Simulation summary

Compound  Space group  Case  Theory  Remark  Result
amorphous indium gallium zinc oxide with an atomic ratio of In:Ga:Zn = 2:2:1  -  O atom (bonded to 3 In and 1 Ga; 2.42 Å from the defect) at interstitial H (charge -1; as H on metal; nearest metals Ga at 1.6 Å, In at 1.9 Å, Ga at 2.7 Å, Zn at 3.1 Å and Ga at 3.2 Å)  HSE06 on r2SCAN geometries  such values missed their lab check; a learned potential made the glass; usually not the lowest form at this charge  ¹⁷O QCC (C_Q) 2.23 MHz
α-cristobalite SiO₂(101) slab terminated by single silanols at a coverage of 4.9 nm⁻²  -  reaction O-[C3H9Si]* + Ru(EtCp)2 → O-Ru(EtCp)* + [C3H9Si]EtCp (Ru(EtCp)2 = bis(ethylcyclopentadienyl)ruthenium) at a full inhibitor layer of (dimethylamino)trimethylsilane (bound by SiMe3(NMe2) + H* → SiC3H9* + C2H7N; 2.5 per nm²), less one molecule per cell,, 1.63 nm² cell, gas at 10 Pa  transition-state theory on r2SCAN+rVV10  not checked against measurements; a higher saddle may lie on the way; from a constrained structure, not a true saddle; with estimated vibrations  log10(A / s⁻¹) for the reaction from the adsorbed state at 250 °C 11.1; log10 of the forward rate constant from the adsorbed state (s⁻¹) at 250 °C -23.8
gaseous SiF2(NMe2)⁺  -  cation of: (dimethylamido)difluorosilicon  ωB97M-V//ωB97X-D3(BJ)  -  spin multiplicity of the lowest electronic state 1
gaseous InFCl2  -  name: dichlorofluoroindium  ωB97X-D3(BJ)  -  zero-point energy 0.109 eV
CdTe  F-43m  in shear on (111) along [1-10], other stresses relaxed  DFT-r2SCAN  -  true shear stress at a shear strain of 21% 1.74 GPa; true shear stress at a shear strain of 24.5% 1.88 GPa; true shear stress at a shear strain of 28% 2.00 GPa; true shear stress at a shear strain of 31.5% 2.09 GPa; true shear stress at a shear strain of 35% 2.16 GPa; true shear stress at a shear strain of 38.5% 2.19 GPa
Lu2Pd2In  P4/mbm  r2SCAN structure  DFT-r2SCAN  -  vF (Fermi-surface average) 5.42 ×10⁵ m/s
the reaction CH3N(C)CH2* → CH3N(C)CH* + H* on Rh(111)  -  -  harmonic transition-state theory on RPBE//rev-vdW-DF2  -  log10 of the forward rate constant in s⁻¹ at 200 °C 7.2; log10 of the forward rate constant in s⁻¹ at 300 °C 8.4; log10 of the forward rate constant in s⁻¹ at 400 °C 9.2; 300 °C reverse rate constant per site at unit coverages, log10(k/s⁻¹) 7.1
gaseous Cu(OMe)  -  name: methoxocopper  binary-encounter-Bethe (BEB) theory on Hartree-Fock orbitals with an ωB97M-V threshold  not checked against measurements; Hartree-Fock's electronic state may differ from DFT's  total electron-impact ionization cross section Q_ion(10 eV) 0.343 Å²; total electron-impact ionization cross section Q_ion(12 eV) 0.791 Å²; total electron-impact ionization cross section Q_ion(15 eV) 1.50 Å²; total electron-impact ionization cross section Q_ion(20 eV) 2.99 Å²; total electron-impact ionization cross section Q_ion(30 eV) 5.14 Å²; total electron-impact ionization cross section Q_ion(50 eV) 7.25 Å²
H-terminated Ge(100)-(2×1) (one H per dimer atom)  -  gain peak (mostly the antisymmetric deformation of CH3 bonded to N) in the infrared difference spectrum (after less before, reacting groups only, field normal to the surface, 20 cm-1 line width) of the step Ge-H* + SiMe3(NMe2) → Ge-NMe2* + SiHMe3, 1.3 nm² cell  r2SCAN+rVV10  the product may have lower forms  harmonic normal-mode frequency 1471 1/cm
*NiCl₂ + *SiI₃ → *NiCl + *SiClI₃ on the mixed Ni/Si-terminated NiSi(111) surface  -  -  harmonic transition-state theory on rev-vdW-DF2  this method missed its lab check on barriers; further bonds break past the saddle  log10 of the forward rate constant in site⁻¹ s⁻¹ at 200 °C and unit coverages 1.7; log10 of the forward rate constant in site⁻¹ s⁻¹ at 300 °C and unit coverages 3.7; log10 of the forward rate constant in site⁻¹ s⁻¹ at 400 °C and unit coverages 5.1
gas-phase reaction W(OH)5 → W(OH)4 + OH  -  -  ωB97M(2)//PBE0-D3(BJ)  not checked against measurements  bond dissociation enthalpy at 298 K 397.2 kJ/mol
wz-GaN with a cation-site Sb concentration of 16.7%  -  stress-free, one quasi-random Ga40Sb8N48 cell  DFT-HSE06  not checked against measurements  cell length a 3.263 Å; c-axis lattice constant 5.258 Å
polar orthorhombic (Pca21) HfO2 with Lu on 6.25% of the cation sites and Nb on 6.25% of the cation sites  -  stress-free, one quasi-random Hf28Lu2Nb2O64 cell, single domain, axis 1 the long one and 3 along the polarization as counted from fluorite  DFT-r2SCAN  not checked against measurements  piezoelectric tensor element e33 -1.29 C/m2; piezoelectric tensor element e31 -2.01 C/m2; piezoelectric tensor element e32 -1.52 C/m2; piezoelectric tensor element e15 -0.31 C/m2; piezoelectric tensor element e24 0.68 C/m2
pseudomorphic Ni on Au(100)  -  -  DFT-PBEsol  the same calculation in r2SCAN+rVV10 missed its lab check on wetting  formation energy per atom of monolayer 1 relative to the unstrained bulk metal (negative = wetting) 1.01 eV; differential formation energy per atom of monolayer 2 (reference: unstrained bulk metal) 0.01 eV; differential formation energy per atom of monolayer 3 (reference: unstrained bulk metal) 0.12 eV; first-monolayer wetting energy per unit area relative to the bulk metal (negative = wetting) 1.93 J m⁻²; first-layer binding energy per atom with respect to isolated gas-phase atoms (positive if bound) 4.45 eV; burial energy per atom of the first monolayer, below the substrate's top layer -0.86 eV
pristine Ru(0001)  -  reaction RuO4 → RuO3* + O* at a full inhibitor layer of trichloro(propyl)silane (bound by Si(nPr)Cl3 → SiC3H7Cl* + 2 Cl*; 1.3 per nm²), less one molecule per cell,, 1.57 nm² cell, gas at 10 Pa  transition-state theory on r2SCAN+rVV10  not checked against measurements; from a constrained structure, not a true saddle; with estimated vibrations  log10(r_net / s⁻¹) per site at 150 °C, competing reactions neglected 4.3; log10(r_net / s⁻¹) per site at 250 °C, competing reactions neglected 4.3; log10(r_net / s⁻¹) per site at 350 °C, competing reactions neglected 4.2
Ta (tantalum)  #229  isolated 0.47 nm thick (110) slab, 2 atomic layers, 300 K, current along [001]  RPBE on rescaled r2SCAN geometries  not checked against measurements  ballistic conductance per unit width 13.7 G₀/nm; conductance per unit cross-section in the ballistic limit 2.25 ×10¹⁵ S/m²; bulk-normalized ballistic conductance per area 1.29; conductivity relative to bulk at the same constant relaxation time 1.24
bare Ir(111)  -  etch step CHF3(g) → CHF2 (on 1 Ir) + F (on 1 Ir) (CHF3 breaking its C-F bond), 1.02 nm² cell  RPBE//r2SCAN+rVV10  not checked against measurements  E_ads of the reactant prior to reaction (more negative = stronger binding) 0.19 eV; ΔE from the separated reactants to the product 0.79 eV
Cu (copper)  -  palladium-vacancy complex (Pd_Cu–V_Cu), in the lowest form on its migration path  RPBE  a rival form or path lies close; the same calculation in PBEsol missed its lab check  lowest eigenvalue of the elastic dipole tensor (positive for lattice expansion) -0.8 eV; middle principal value of the elastic dipole tensor Pij (positive = expands the crystal) 0.0 eV; largest principal value of the elastic dipole tensor (positive for lattice expansion) 0.2 eV
ZrBr3 adsorbed on Si-terminated ZrSi2(021) (axes c < a < b)  -  -  detailed balance with unit sticking on RPBE//rev-vdW-DF2  the same calculation in rev-vdW-DF2 missed its lab check on binding energies  common logarithm of the desorption rate coefficient k_des in s⁻¹ at 200 °C -2.6; common logarithm of the desorption rate coefficient k_des in s⁻¹ at 300 °C 1.0; common logarithm of the desorption rate coefficient k_des in s⁻¹ at 400 °C 3.5
hydroxylated monoclinic ZrO₂(-111) with 4.5 bridging OH nm⁻²  -  reaction O-[C3H9Si]* + MoO2Cl2 → O-MoO2Cl* + [C3H9Si]Cl at a full inhibitor layer of (dimethylamino)trimethylsilane (bound by SiMe3(NMe2) + H* → SiC3H9* + C2H7N; 3.0 per nm²), less one molecule per cell,, 1.33 nm² cell, gas at 10 Pa  transition-state theory on rev-vdW-DF2//r2SCAN+rVV10  not checked against measurements; with estimated vibrations  log10 of the forward rate constant from the adsorbed state (s⁻¹) at 400 °C 2.5
gas-phase reaction P(SiMe3)Cl2 → PCl2 + SiMe3  -  -  ωB97M(2)//PBE0-D3(BJ)  -  bond dissociation enthalpy at 298 K 287.3 kJ/mol
amorphous indium zinc oxide with an atomic In:Zn ratio of 1:3  -  In atom (bonded to 6 O; 3.58 Å from the defect) at an O vacancy holding one H (charge +1; as H on metal; the missing O was bonded to 1 In and 3 Zn; nearest metals In at 1.9 Å, Zn at 2.0 Å, Zn at 2.0 Å, Zn at 2.3 Å and Zn at 3.4 Å)  DFT-r2SCAN  not checked against measurements; a learned potential made the glass; includes a lasting rearrangement of the glass; without the cell's charged background, about 0.2 eV higher per unit of positive charge; with the core hole its sign may differ  initial-state In 1s core-level binding energy shift relative to the In average in the defect-free film 0.15 eV; initial-state ΔBE(In 1s) vs. the same atom without the defect -0.03 eV
InP (indium phosphide)  -  platinum at an interstitial site (Ptᵢ)  DFT-HSE06  a lower state may be missing; this method missed its lab check on levels  FWHM at 300 K of the luminescence from electron capture by a centre of charge +1 0.24 eV
pristine Mo(110)  -  reaction MoO2Cl2 → MoO2Cl* + Cl* at a full inhibitor layer of ethanethiol (bound by EtSH → C2H5S* + ½ H2; 5.9 per nm²), 1.54 nm² cell  r2SCAN+rVV10  not checked against measurements; the top may be a constrained point on the way into the layer  ETS relative to the separated reactants -0.28 eV